WRu₂Ag (Cmcm), lattice parameters set to WRu₂Ir values; GGA-PBEsol; bulk resistivity at room temperature 49.4 uOhm cm